Relaxed structures from a DFT study of an N vacancy near the interface of Si3N4 on the polar faces of Al0.25Ga0.75N

They can include metastable forms and reference structures, such as a clean host or a free molecule. Learned potentials proposed many of the starting structures, and made any amorphous part.

A periodic cell (Al20Ga55H21N145Si50, charge -2, net moment 1 μB), relaxed in r2SCAN:
291
Lattice="11.4786 0 0 -0.4415 11.4701 0 -0.3003 -0.2072 23.7841" pbc="T T T"
H 7.207 10.389 0.05
N 10.235 1.183 0.512
N -0.003 6.587 0.556
N 9.141 4.385 0.664
N 6.999 1.98 0.803
N 6.079 5.048 0.765
N 2.138 8.897 0.815
N 10.58 9.666 0.822
N 3.808 2.722 0.877
N 0.733 3.492 0.855
N 3.089 5.803 0.937
N 8.299 7.37 0.916
N 5.247 8.044 0.897
N 4.392 11.085 0.855
N 1.664 0.407 0.982
N 7.501 10.43 1.028
Ga 8.758 2.482 1.241
Ga 1.772 7.046 1.334
Ga 10.132 7.849 1.332
Al 9.275 10.963 1.319
Ga 3.397 0.882 1.435
Al 0.423 1.658 1.38
Ga 5.682 3.195 1.376
Ga 10.923 4.842 1.395
Ga 7.826 5.571 1.431
Al 4.753 6.276 1.439
Al 0.855 10.177 1.403
Ga 6.588 0.289 1.493
Ga 2.558 4.097 1.457
Ga 6.993 8.645 1.525
Ga 3.912 9.335 1.481
N 9.245 10.938 3.237
N 0.369 1.754 3.286
N 8.797 2.52 3.256
N 5.665 3.332 3.347
N 10.958 4.84 3.307
N 1.732 7.115 3.346
N 10.101 7.843 3.289
N 0.87 10.069 3.316
N 6.55 0.219 3.421
N 3.506 0.957 3.389
N 2.57 4.066 3.405
N 7.822 5.551 3.357
N 4.82 6.336 3.36
N 6.948 8.619 3.44
N 3.9 9.321 3.412
Ga 1.698 0.443 3.9
Ga 10.104 1.247 3.935
Ga 7.006 2.037 3.934
Ga 9.198 4.292 3.946
Al 3.037 5.837 3.904
Ga 10.557 9.647 3.919
Ga 3.905 2.763 3.97
Ga 0.802 3.522 3.962
Al 6.087 5.065 3.957
Ga -0.033 6.606 3.97
Ga 8.33 7.345 3.96
Al 5.219 8.084 3.996
Al 2.143 8.852 3.977
Ga 7.476 10.433 3.968
Ga 4.353 11.146 4.024
N 6.11 5.06 5.845
N 3.001 5.856 5.831
N 1.702 0.47 5.877
N 10.104 1.243 5.886
N 6.991 1.981 5.904
N 3.899 2.767 5.916
N 0.777 3.557 5.916
N 9.253 4.316 5.896
N -0.028 6.562 5.925
N 8.336 7.367 5.898
N 5.197 8.141 5.876
N 2.171 8.855 5.879
N 10.545 9.656 5.869
N 7.433 10.464 5.92
N 4.375 11.139 5.975
Al 6.553 0.23 6.504
Ga 3.46 0.98 6.539
Ga 0.394 1.75 6.541
Ga 8.77 2.515 6.5
Ga 5.668 3.28 6.519
Ga 2.571 4.065 6.506
Al 10.982 4.81 6.511
Ga 7.876 5.569 6.489
Ga 4.775 6.333 6.495
Al 1.721 7.101 6.467
Ga 10.114 7.879 6.506
Ga 6.984 8.652 6.483
Al 3.899 9.377 6.495
Ga 0.84 10.157 6.522
Ga 9.227 10.931 6.519
N 6.542 0.244 8.406
N 8.767 2.526 8.442
N 10.987 4.798 8.408
N 7.827 5.572 8.43
N 1.721 7.1 8.354
N 10.101 7.921 8.448
N 6.953 8.642 8.429
N 3.93 9.348 8.382
N 3.433 1.028 8.503
N 0.43 1.725 8.511
N 5.628 3.318 8.478
N 2.615 4.027 8.47
N 4.829 6.34 8.455
N 0.857 10.212 8.49
N 9.233 10.941 8.466
Ga 9.198 4.328 9.03
Al 6.105 5.064 9.039
Ga -0.05 6.611 8.994
Ga 8.318 7.376 9.002
Al 5.226 8.113 8.992
Ga 7.446 10.438 9.019
Ga 4.315 11.156 9.025
Al 1.729 0.477 9.136
Ga 10.103 1.263 9.086
Ga 6.985 2.033 9.051
Al 3.9 2.782 9.089
Ga 0.849 3.538 9.126
Ga 3.027 5.832 9.069
Ga 2.156 8.868 9.059
Ga 10.57 9.702 9.148
N 6.123 5.053 10.933
N -0.051 6.646 10.912
N 8.333 7.407 10.929
N 5.225 8.129 10.878
N 1.706 0.487 11.047
N 10.091 1.333 11.034
N 7.04 2.032 11.012
N 3.907 2.8 10.988
N 9.181 4.332 10.964
N 2.974 5.872 11.016
N 2.183 8.81 11.003
N 7.464 10.456 10.97
N 4.282 11.078 10.97
N 0.83 3.528 11.132
N 10.571 9.759 11.152
Ga 6.492 0.219 11.482
Ga 10.959 4.879 11.531
Ga 4.785 6.335 11.549
Ga 6.987 8.656 11.465
Al 3.917 9.3 11.544
Al 0.381 1.732 11.636
Al 8.784 2.589 11.575
Ga 5.672 3.281 11.6
Ga 7.854 5.648 11.587
Al 1.64 7.084 11.593
Ga 10.101 7.924 11.595
Ga 3.491 0.993 11.684
Ga 9.184 11.046 11.686
Ga 2.618 4.098 11.793
Ga 0.949 10.143 11.795
H 3.805 1.125 13.24
H 0.303 1.516 13.216
N 6.362 0.081 13.345
N 8.877 2.893 13.4
N 5.053 6.245 13.439
N 1.319 7.145 13.44
N 10.736 5.195 13.454
N 8.04 5.838 13.523
N 9.974 7.849 13.492
N 7.019 8.661 13.456
N 4.035 8.767 13.454
N 1.619 9.858 13.624
N 5.654 3.231 13.687
N 2.991 4.363 13.661
N 8.642 11.337 13.72
H 6.624 3.523 13.867
H -0.067 4.533 13.881
Si 9.089 4.553 13.948
H 4.115 9.687 13.911
Si 7.067 10.464 14.037
Si -0.252 6.841 14.12
Si 8.391 7.492 14.05
Si 2.334 8.332 14.143
Si 4.584 4.775 14.21
Si 5.398 7.762 14.153
H 9.408 10.876 14.239
Si 5.832 1.43 14.346
H 0.568 2.662 14.29
Si 8.881 1.592 14.564
N 0.613 3.411 14.992
Si 1.329 10.589 15.095
Si 2.204 4.02 15.162
N 7.321 1.548 15.325
N 1.797 0.799 15.405
N 10.256 1.708 15.639
N 9.212 4.239 15.598
N -0.343 10.506 15.641
N 4.934 0.705 15.678
N 8.38 7.909 15.72
N 6.86 10.34 15.722
N 3.387 2.923 15.797
N 2.74 7.896 15.785
N 5.576 7.857 15.773
N 4.599 5.132 15.933
N -0.437 6.793 15.871
Si 10.656 3.375 15.986
Si 0.127 0.733 16.114
Si 3.287 1.296 16.137
H 9.101 5.018 16.238
N 1.943 5.368 16.238
Si 6.901 8.681 16.321
Si 6.609 0.327 16.365
Si 3.387 6.369 16.465
Si 9.733 7.607 16.725
Si 2.637 9.358 16.807
Si 4.397 3.68 16.944
Si 0.479 5.762 17.036
H 6.516 2.708 17.153
Si -0.22 10.183 17.318
N 11.042 4.168 17.44
N 5.625 2.656 17.644
H 6.695 6.146 17.67
N 10.199 8.943 17.723
N -0.1 0.38 17.835
N 2.877 1.291 17.794
N 9.306 6.42 17.903
N 1.355 9.92 17.902
N 7.036 0.405 18.033
N 7.109 8.962 17.991
H 2.515 0.41 18.129
N 3.763 6.645 18.146
N 3.331 3.982 18.246
N 0.541 6.736 18.51
Si 7.812 6.029 18.627
Si 3.633 8.275 18.718
Si 7.417 10.523 18.726
Si 9.934 3.867 18.827
Si 2.677 2.564 18.911
Si 5.876 1.384 18.986
N 9.594 2.197 18.987
N 8.204 4.437 19.145
H 8.608 2.099 19.203
Si 10.482 6.463 19.197
Si 10.418 0.713 19.255
Si 3.762 5.284 19.252
N 9.008 10.743 19.287
Si 9.939 9.241 19.4
Si 6.531 8.309 19.492
N 5.059 0.027 19.75
Si 1.402 9.974 19.66
N 1.18 2.825 19.803
N 2.293 8.488 19.811
N 4.896 8.485 19.808
N 10.778 4.903 19.904
N 5.262 4.7 20.019
Si 1.504 7.03 20.043
N 7.35 6.93 20.079
N 9.793 7.712 20.126
N 3.695 2.15 20.197
N 2.301 5.506 20.206
N -0.173 9.792 20.235
N 6.821 9.897 20.217
N 2.113 0.125 20.312
N 6.414 2.41 20.299
Si 6.963 4.051 20.258
Si 0.911 4.428 20.461
Si 5.01 10.023 20.709
Si 3.747 0.408 20.819
Si 4.863 3.152 20.764
Si 1.155 1.433 20.922
H -0.41 10.56 20.869
N 11.008 0.843 21.031
Si 8.634 7.342 21.312
N 0.563 7.252 21.532
H 0.157 8.185 21.456
N 3.498 10.18 21.578
Si 7.441 10.127 21.821
N 8.475 0.302 22.032
N 7.265 4.336 22.001
N 0.615 4.727 22.181
N 9.442 5.977 22.22
N 8.304 8.727 22.208
H 7.654 0.801 22.386
N 4.13 0.984 22.441
Si 9.873 1.224 22.387
N 1.64 2.219 22.413
N 10.05 2.977 22.393
N 4.489 3.636 22.362
H 5.397 6.157 22.365
N 5.807 10.275 22.381
Si -0.289 6.147 22.542
Si 8.88 4.352 22.665
Si 5.712 4.777 22.793
Si 3.389 2.401 22.934
Si 0.32 3.259 22.916
Si 4.284 10.918 22.901
H 1.917 8.705 23.577
H 10.211 9.429 23.582
H 7.962 7.326 23.689
H 4.971 7.891 23.66

A periodic cell (Al20Ga55H21N145Si50, charge +3), relaxed in HSE06:
291
Lattice="11.4786 0 0 -0.4415 11.4701 0 -0.3003 -0.2072 23.7841" pbc="T T T"
H 7.302 10.283 0.028
N 10.229 1.188 0.489
N 0.063 6.598 0.53
N 9.199 4.395 0.684
N 7.016 1.962 0.791
N 3.863 2.7 0.825
N 0.782 3.506 0.835
N 6.115 5.011 0.783
N 10.587 9.665 0.833
N 4.338 11.044 0.781
N 1.663 0.402 0.945
N 3.121 5.792 0.928
N 8.329 7.358 0.921
N 5.267 8.025 0.924
N 2.143 8.883 0.855
N 7.496 10.401 1.01
Ga 8.761 2.482 1.267
Ga 10.16 7.848 1.348
Al 9.276 10.953 1.335
Ga 6.572 0.261 1.445
Ga 3.385 0.88 1.442
Al 0.437 1.66 1.375
Ga 5.713 3.168 1.416
Ga 10.977 4.844 1.413
Ga 1.816 7.033 1.386
Al 0.862 10.18 1.434
Ga 2.613 4.085 1.463
Ga 7.86 5.563 1.463
Al 4.776 6.256 1.467
Ga 3.921 9.306 1.517
Ga 7.008 8.614 1.563
N 9.243 10.932 3.245
N 0.379 1.751 3.28
N 8.807 2.512 3.261
N 10.98 4.838 3.316
N 10.119 7.833 3.3
N 0.877 10.074 3.337
N 6.544 0.201 3.383
N 3.51 0.951 3.384
N 5.678 3.315 3.364
N 2.592 4.052 3.405
N 7.841 5.542 3.377
N 4.834 6.322 3.381
N 1.747 7.104 3.373
N 3.911 9.315 3.434
N 6.963 8.606 3.464
Ga 1.704 0.443 3.928
Ga 10.117 1.239 3.946
Ga 7.013 2.011 3.941
Al 3.052 5.824 3.937
Ga 10.564 9.643 3.937
Ga 3.917 2.751 3.993
Ga 0.821 3.515 3.974
Ga 9.218 4.283 3.962
Al 6.1 5.053 3.982
Ga -0.018 6.601 4
Ga 8.347 7.337 3.988
Al 5.227 8.073 4.024
Al 2.15 8.848 4.004
Ga 7.47 10.429 3.978
Ga 4.357 11.14 4.04
N 1.703 0.468 5.901
N 10.109 1.237 5.898
N 6.995 1.968 5.909
N 3.898 2.758 5.936
N 0.782 3.55 5.93
N 9.259 4.306 5.91
N 6.112 5.051 5.869
N 3.002 5.848 5.86
N 8.343 7.364 5.924
N 5.197 8.133 5.903
N 2.167 8.853 5.906
N 10.547 9.654 5.888
N 7.432 10.46 5.93
N -0.026 6.561 5.952
N 4.371 11.137 5.993
Al 6.552 0.222 6.52
Ga 8.772 2.505 6.509
Ga 5.669 3.268 6.529
Ga 2.573 4.058 6.525
Al 10.988 4.805 6.53
Ga 7.88 5.562 6.498
Ga 4.775 6.327 6.516
Al 1.724 7.098 6.497
Ga 10.121 7.878 6.532
Ga 6.981 8.647 6.497
Al 3.896 9.37 6.517
Ga 0.842 10.154 6.546
Ga 9.226 10.926 6.531
Ga 3.457 0.976 6.565
Ga 0.395 1.745 6.561
N 6.534 0.233 8.428
N 10.985 4.8 8.436
N 7.824 5.568 8.442
N 1.718 7.107 8.395
N 3.913 9.344 8.415
N 3.422 1.025 8.542
N 0.424 1.717 8.544
N 8.759 2.516 8.456
N 5.621 3.308 8.494
N 2.605 4.027 8.492
N 4.815 6.336 8.484
N 10.102 7.923 8.482
N 6.941 8.638 8.452
N 0.853 10.211 8.529
N 9.227 10.937 8.486
Ga 9.19 4.319 9.027
Al 6.097 5.057 9.036
Ga -0.048 6.612 9.023
Ga 8.312 7.373 8.996
Al 5.211 8.109 9.008
Ga 7.441 10.432 9.023
Ga 4.306 11.149 9.028
Ga 10.094 1.259 9.101
Ga 6.975 2.025 9.056
Al 3.889 2.788 9.103
Ga 0.843 3.533 9.135
Ga 3.013 5.827 9.09
Ga 2.146 8.869 9.101
Al 1.718 0.472 9.172
Ga 10.566 9.708 9.166
N 6.104 5.048 10.937
N 8.32 7.412 10.933
N 5.196 8.127 10.924
N 7.013 2.013 11.026
N 3.88 2.812 11.031
N 9.161 4.328 10.969
N -0.05 6.656 10.959
N 7.453 10.441 10.989
N 4.26 11.07 10.987
N 1.704 0.478 11.139
N 10.075 1.329 11.056
N 0.811 3.529 11.148
N 2.951 5.864 11.054
N 2.162 8.818 11.086
N 10.568 9.772 11.197
Ga 6.97 8.648 11.44
Ga 6.481 0.2 11.482
Ga 10.936 4.875 11.512
Ga 7.835 5.649 11.549
Ga 4.763 6.313 11.533
Ga 3.51 1.002 11.632
Al 8.755 2.583 11.568
Ga 5.667 3.28 11.606
Ga 10.082 7.933 11.578
Al 3.897 9.302 11.583
Al 0.354 1.746 11.665
Al 1.641 7.081 11.66
Ga 9.16 11.05 11.7
Ga 2.573 4.102 11.827
Ga 0.937 10.127 11.862
N 6.247 -0.038 13.332
H 4.085 1.195 13.283
H 0.257 1.585 13.256
N 8.789 2.902 13.397
N 10.687 5.188 13.444
N 7.994 5.857 13.492
N 5.012 6.217 13.451
N 1.332 7.106 13.549
N 9.945 7.863 13.488
N 6.959 8.614 13.495
N 3.994 8.735 13.578
N 5.577 3.222 13.68
N 2.906 4.388 13.747
N 8.544 11.349 13.727
N 1.575 9.772 13.85
H 6.541 3.465 13.924
H -0.117 4.54 13.865
Si 9.017 4.559 13.903
Si 8.372 7.473 14.019
H 4.103 9.667 14.001
Si 7.001 10.455 14.034
Si -0.295 6.831 14.066
Si 5.414 7.738 14.051
Si 4.545 4.72 14.189
Si 5.595 1.318 14.253
H 0.488 2.75 14.288
Si 2.333 8.274 14.321
H 9.325 10.942 14.289
Si 8.726 1.593 14.537
N 0.548 3.414 15.076
Si 0.938 10.528 15.165
N 7.153 1.489 15.259
Si 2.168 3.984 15.255
N 1.667 0.719 15.449
N 10.703 10.695 15.49
N 9.097 4.299 15.564
N 4.806 0.579 15.684
N 10.077 1.779 15.67
N 8.334 7.891 15.715
N 6.726 10.268 15.714
N 3.37 2.852 15.783
N 10.979 6.795 15.818
N 5.562 7.723 15.779
N 4.661 5.078 15.92
Si 10.504 3.408 15.955
Si -0.03 0.841 16.079
Si 3.193 1.216 16.129
N 2.804 7.786 16.056
H 8.988 5.097 16.172
Si 6.493 0.295 16.332
Si 6.9 8.669 16.335
Si 4.276 6.766 16.407
N 1.839 5.171 16.594
Si 9.696 7.634 16.705
N 1.16 9.717 16.758
Si 4.463 3.586 16.88
Si 0.264 5.688 16.931
H 6.521 2.557 17.028
Si -0.454 10.222 17.115
N 10.89 4.193 17.408
Si 1.82 8.352 17.451
N 5.662 2.559 17.577
H 6.761 6.131 17.721
N -0.115 0.348 17.825
N 2.798 1.182 17.798
N 10.167 8.957 17.758
N 9.357 6.462 17.902
N 7.053 0.375 18.003
N 7.073 8.922 18.004
H 2.316 0.35 18.092
Si 2.703 5.287 18.109
N 3.958 6.484 18.084
N 3.434 3.828 18.212
N 0.599 6.942 18.242
Si 7.909 6.01 18.65
Si 7.439 10.504 18.711
H 8.667 2.074 18.773
Si 9.956 3.891 18.846
Si 2.655 2.487 18.866
Si 5.915 1.373 18.958
N 9.64 2.216 19.022
Si 10.537 6.591 19.147
N 8.29 4.435 19.165
N 2.128 8.656 19.208
Si 10.435 0.722 19.285
N 9.038 10.726 19.359
Si 10.117 9.329 19.48
Si 4.763 6.403 19.591
Si 6.651 8.279 19.562
N 5.044 -0.028 19.727
N 1.194 2.869 19.775
N 10.884 5.035 19.782
N 2.202 5.58 19.797
Si 1.537 7.175 19.901
N 5.495 4.918 20.033
N 5.031 8.02 20.048
N 3.78 2.256 20.101
N 7.531 6.922 20.073
N 6.379 2.502 20.223
N 9.933 7.795 20.162
N 6.722 9.899 20.159
N 2.187 0.271 20.343
Si 7.134 4.024 20.34
Si 0.923 4.48 20.408
N 0.038 9.855 20.383
Si 1.78 10.016 20.357
Si 4.874 3.374 20.615
Si 4.886 9.861 20.623
Si 3.825 0.66 20.689
Si 1.146 1.51 20.947
H -0.306 10.672 20.912
N 11.021 0.865 21.04
Si 8.739 7.379 21.335
H 0.283 8.221 21.43
N 3.236 9.917 21.424
N 0.739 7.306 21.454
Si 7.325 10.144 21.789
N 7.374 4.308 22.045
N 8.399 0.305 22.052
N 0.72 4.763 22.111
N 8.236 8.763 22.136
N 9.56 6.009 22.19
N 5.588 10.166 22.239
N 4.529 3.659 22.264
H 7.609 0.829 22.448
N 4.117 0.91 22.353
Si 9.845 1.231 22.421
N 1.703 2.271 22.387
N 10.128 3.006 22.375
H 5.513 6.121 22.399
Si -0.17 6.181 22.529
Si 8.981 4.374 22.711
Si 5.789 4.733 22.833
Si 4.112 10.815 22.835
Si 3.457 2.393 22.893
Si 0.389 3.3 22.908
H 1.913 8.667 23.622
H 10.245 9.451 23.596
H 7.963 7.297 23.698
H 4.995 7.865 23.69

A periodic cell (Al20Ga55H21N145Si50, charge +2, net moment 1 μB), relaxed in HSE06:
291
Lattice="11.4786 0 0 -0.4415 11.4701 0 -0.3003 -0.2072 23.7841" pbc="T T T"
H 7.244 10.323 0.038
N 10.216 1.171 0.509
N -0.007 6.574 0.574
N 9.141 4.38 0.672
N 6.99 1.964 0.809
N 6.082 5.032 0.776
N 10.565 9.652 0.84
N 4.336 11.058 0.811
N 3.818 2.694 0.876
N 0.729 3.478 0.879
N 8.297 7.358 0.931
N 5.236 8.027 0.917
N 2.117 8.871 0.854
N 1.647 0.388 0.968
N 3.084 5.783 0.96
N 7.472 10.406 1.018
Ga 8.743 2.474 1.254
Al 9.257 10.945 1.332
Al 0.41 1.638 1.396
Ga 5.686 3.182 1.4
Ga 10.919 4.828 1.418
Ga 1.767 7.02 1.377
Ga 10.125 7.838 1.358
Al 0.837 10.165 1.434
Ga 6.559 0.269 1.468
Ga 3.366 0.871 1.462
Ga 2.562 4.076 1.479
Ga 7.825 5.562 1.453
Al 4.746 6.257 1.463
Ga 6.982 8.617 1.55
Ga 3.895 9.308 1.504
N 9.229 10.925 3.245
N 0.363 1.736 3.298
N 8.793 2.506 3.26
N 10.954 4.827 3.324
N 10.098 7.83 3.31
N 0.862 10.063 3.339
N 6.534 0.2 3.401
N 3.496 0.943 3.401
N 5.662 3.317 3.36
N 2.568 4.046 3.42
N 7.824 5.538 3.373
N 4.818 6.321 3.379
N 1.725 7.099 3.374
N 3.895 9.311 3.427
N 6.946 8.604 3.457
Ga 1.69 0.432 3.927
Ga 10.097 1.232 3.945
Ga 7.001 2.015 3.932
Al 3.035 5.821 3.921
Ga 10.549 9.636 3.932
Ga 3.905 2.75 3.986
Ga 0.798 3.507 3.973
Ga 9.195 4.276 3.959
Al 6.086 5.051 3.973
Ga -0.039 6.592 3.993
Ga 8.326 7.331 3.978
Al 5.214 8.071 4.013
Al 2.137 8.84 3.996
Ga 7.46 10.423 3.973
Ga 4.346 11.133 4.038
N 3.001 5.843 5.848
N 1.699 0.463 5.899
N 10.103 1.234 5.897
N 6.993 1.968 5.904
N 3.899 2.756 5.93
N 0.776 3.544 5.928
N 9.251 4.302 5.907
N 6.112 5.047 5.86
N -0.032 6.554 5.946
N 8.338 7.358 5.914
N 5.198 8.13 5.893
N 2.167 8.849 5.899
N 10.543 9.651 5.883
N 7.432 10.456 5.925
N 4.372 11.132 5.99
Al 6.555 0.221 6.507
Ga 3.457 0.973 6.547
Ga 8.768 2.504 6.505
Ga 5.671 3.267 6.52
Ga 2.57 4.053 6.509
Al 10.981 4.798 6.519
Ga 7.877 5.559 6.492
Ga 4.776 6.321 6.496
Al 1.722 7.091 6.477
Ga 10.115 7.874 6.514
Ga 6.984 8.644 6.484
Al 3.899 9.366 6.503
Ga 0.838 10.149 6.532
Ga 9.225 10.924 6.524
Ga 0.39 1.741 6.552
N 6.549 0.237 8.415
N 10.988 4.789 8.42
N 7.837 5.566 8.438
N 1.726 7.097 8.372
N 6.963 8.637 8.437
N 3.932 9.339 8.399
N 3.434 1.022 8.519
N 0.43 1.715 8.532
N 8.768 2.517 8.451
N 5.636 3.307 8.485
N 2.615 4.02 8.476
N 4.834 6.329 8.46
N 10.109 7.922 8.461
N 0.86 10.208 8.512
N 9.238 10.937 8.477
Ga 9.199 4.317 9.031
Al 6.114 5.055 9.032
Ga -0.047 6.602 8.987
Ga 8.328 7.368 8.993
Al 5.237 8.1 8.979
Ga 7.452 10.432 9.012
Ga 4.322 11.152 9.002
Al 1.732 0.473 9.145
Ga 10.101 1.259 9.093
Ga 6.989 2.026 9.053
Al 3.906 2.782 9.08
Ga 0.851 3.531 9.121
Ga 3.034 5.822 9.057
Ga 2.158 8.863 9.057
Ga 10.573 9.702 9.149
N 6.134 5.047 10.935
N -0.046 6.641 10.911
N 8.354 7.408 10.928
N 5.243 8.115 10.88
N 10.089 1.334 11.048
N 7.038 2.019 11.024
N 3.913 2.801 10.998
N 9.181 4.328 10.973
N 2.986 5.863 11.013
N 2.191 8.811 11.032
N 7.475 10.45 10.977
N 4.29 11.076 10.958
N 1.729 0.485 11.098
N 0.832 3.527 11.134
N 10.584 9.768 11.174
Ga 7.009 8.65 11.431
Ga 6.503 0.207 11.473
Ga 10.958 4.874 11.52
Ga 4.794 6.318 11.522
Al 3.942 9.299 11.495
Ga 3.533 1 11.618
Al 0.375 1.74 11.642
Al 8.777 2.589 11.585
Ga 5.687 3.28 11.6
Ga 7.863 5.652 11.57
Al 1.647 7.065 11.566
Ga 10.119 7.922 11.581
Ga 9.184 11.053 11.689
Ga 2.612 4.094 11.775
Ga 0.961 10.135 11.791
H 0.263 1.518 13.222
N 6.275 -0.012 13.328
H 4.091 1.195 13.259
N 8.818 2.917 13.418
N 5.057 6.229 13.446
N 1.338 7.115 13.427
N 4.063 8.772 13.443
N 10.725 5.193 13.45
N 8.038 5.875 13.516
N 10.011 7.859 13.491
N 7.024 8.641 13.458
N 9.014 -0.105 13.738
N 5.618 3.224 13.684
N 2.98 4.346 13.659
N 1.613 9.825 13.726
H 6.59 3.452 13.915
H -0.094 4.523 13.874
Si 9.064 4.575 13.939
H 4.146 9.713 13.853
Si 8.437 7.498 14.03
Si 5.45 7.759 14.037
Si 7.028 10.466 14.014
Si -0.239 6.821 14.104
Si 2.369 8.292 14.068
Si 4.586 4.727 14.18
Si 5.628 1.333 14.266
H 0.495 2.667 14.287
H 9.348 10.941 14.289
Si 8.766 1.615 14.568
N 0.567 3.399 15.003
Si 0.982 10.618 15.033
Si 2.173 3.986 15.136
N 7.178 1.505 15.275
N 1.671 0.797 15.374
N 10.787 10.658 15.507
N 9.169 4.312 15.599
N 4.811 0.589 15.692
N 10.12 1.785 15.7
N 2.918 7.798 15.68
N 8.454 7.928 15.726
N 6.731 10.288 15.699
N 3.351 2.881 15.787
N 5.669 7.847 15.754
N 4.633 5.084 15.922
N -0.396 6.792 15.867
Si 10.591 3.432 15.979
Si -0.008 0.819 16.103
Si 3.175 1.256 16.134
H 9.077 5.109 16.216
N 1.938 5.342 16.223
Si 7.042 8.713 16.336
Si 6.515 0.321 16.353
Si 3.404 6.235 16.458
N 1.426 9.9 16.62
Si 9.815 7.607 16.756
Si 4.391 3.616 16.919
Si 2.715 8.934 16.881
Si 0.47 5.73 17.034
H 6.485 2.642 17.076
Si -0.234 10.19 17.121
N 11.028 4.196 17.432
N 5.615 2.577 17.604
H 6.726 6.168 17.663
N 0 0.317 17.828
N 2.775 1.278 17.799
N 10.412 8.917 17.779
N 9.331 6.45 17.922
N 7.084 0.389 18.016
N 7.192 8.977 17.994
N 3.772 6.606 18.138
H 2.34 0.451 18.176
N 3.33 3.985 18.204
N 0.555 6.7 18.502
H 8.711 1.996 18.63
Si 7.838 6.036 18.627
Si 7.526 10.532 18.736
Si 9.958 3.863 18.836
Si 3.626 8.174 18.8
N 9.661 2.174 18.938
Si 2.627 2.598 18.871
Si 5.937 1.389 18.965
N 8.228 4.434 19.122
Si 10.493 6.461 19.22
Si 10.496 0.71 19.272
Si 3.78 5.243 19.256
N 9.137 10.704 19.321
Si 6.586 8.338 19.49
Si 10.189 9.271 19.493
N 5.03 0.049 19.727
N 2.204 8.514 19.692
N 1.166 2.841 19.808
N 4.917 8.514 19.767
N 10.788 4.9 19.917
N 5.294 4.719 19.993
Si 1.476 6.997 20.017
N 3.706 2.262 20.135
N 7.391 6.953 20.065
N 2.318 5.5 20.2
N 9.859 7.749 20.15
N 6.813 9.946 20.181
N 6.418 2.416 20.279
Si 7.014 4.042 20.261
N 2.156 0.214 20.396
Si 0.913 4.436 20.495
N 0.027 9.791 20.523
Si 1.771 9.959 20.607
Si 4.978 10.049 20.635
Si 3.776 0.654 20.721
Si 4.9 3.202 20.755
N 11.018 0.864 21.045
Si 1.144 1.494 20.968
H -0.343 10.642 20.973
Si 8.653 7.374 21.317
N 0.593 7.225 21.53
H 0.135 8.133 21.453
N 3.293 10.037 21.541
Si 7.375 10.146 21.811
N 7.283 4.33 21.994
N 8.427 0.3 22.055
N 0.617 4.723 22.2
N 9.452 5.995 22.218
N 8.225 8.744 22.189
N 5.648 10.271 22.262
H 7.615 0.833 22.38
N 4.12 0.965 22.378
Si 9.84 1.225 22.419
N 1.657 2.254 22.432
N 10.057 2.975 22.405
N 4.514 3.614 22.357
H 5.402 6.131 22.364
Si -0.282 6.139 22.569
Si 8.893 4.359 22.682
Si 5.731 4.763 22.814
Si 3.402 2.399 22.946
Si 4.149 10.878 22.869
Si 0.316 3.263 22.951
H 1.881 8.645 23.62
H 10.216 9.425 23.603
H 7.957 7.301 23.706
H 4.961 7.853 23.682
